GGA-PBE predicts that Ga3PAs2 (Cm) (-1.2% uniaxial strain along [001]) has an atomic volume of 23 Å³/atom.